First-principles data

SiSbSe3 (R-3), sheet, 1 layer
functional: r²SCAN+D3(BJ)
calculated E$_g$: 1.43 eV

NiS$_2$, (100)-cut slab, thickness ≈ 9 Å, O substituted for the outermost S
functional: PBEsol
average nearest-neighbor distance: 1.945 Å
thickness t measured between outermost atomic centres: 7.445 Å
distance from a substituent to the closest unsubstituted atom of the slab: 1.526 Å

Ga$_2$IrTi$_5$ (I4/mmm), neutral iridium on the gallium site, 32-atom supercell
functional: PBEsol
DOS near E$_F$ (about ±0.4 eV): 0.882 states/eV per atom

Cd$_2$PbSTe$_2$ (P3m1), mercury at the cadmium position (next to 4 Te), 1-in-8 replacement
functional: PBEsol+D3
remark: doubtful: it includes the strain energy of another functional's geometry
ΔE$_{sub}$: 0.49 eV

As$_4$Ga$_3$In (Pm), aluminum at the gallium position (site 1 of 3), 1-in-12 replacement
functional: HSE06
ΔE$_{sub}$: -0.34 eV

GaReSi (1 1 0) surface (P4/nmm), 9.0 Å thick film
functional: HSE06
calculated E$_g$: 0.00 eV

marrite (AgAsPbS$_3$), (0 0 1) surface, 7.3 Å thick film
functional: PBEsol
surface energy: 0.28 J/m²

IrSn$_2$ (3 1 1) surface (Fm-3m), 9.6 Å thick film
functional: HSE06
vacuum work function: 4.71 eV

Ca$_3$LaMg$_4$ (1 1 0) surface (P4/mmm), 11.1 Å thick film
functional: r²SCAN
vacuum work function: 3.07 eV

Mg$_4$SeTe$_3$ (R3m), bromine at the selenium position, 1-in-4 replacement
functional: AM05
remark: doubtful
total magnetization of the cell: 0.184 Bohr magnetons
highest spin moment of any atom: 0.024 Bohr magnetons

Al$_5$Cu$_3$Ir$_2$ (C2/m), neutral vacant aluminum site (next to 5 Al, 4 Cu and 2 Ir), 30-atom supercell, referenced to the pure elements
functional: HSE06
remark: doubtful: it includes the strain energy of another functional's geometry
E$_{form}$: 2.70 eV

IrO$_4$Ti (Pmn2$_1$)
functional: PBEsol
calculated E$_g$: 0.00 eV

Ca2HfPt7P3 (I-4m2), neutral Ca-on-Pt antisite (site 3 of 4), 26-atom cell
functional: r²SCAN
DOS near E$_F$ (about ±0.4 eV): 0.339 states/eV per atom

Sc5AsSe5 (C2/m), (010) surface, 8.1 Å film
functional: HSE06
calculated E$_g$: 0.00 eV

CuIr, (110)-cut slab, thickness ≈ 8 Å, indexed as {110} in the underlying tetragonal cell
functional: BEEF-vdW
vacuum work function: 5.37 eV

CaGeMg (1 0 0) surface (Pnma), 7.4 Å thick film
functional: HSE06
EA: 1.91 eV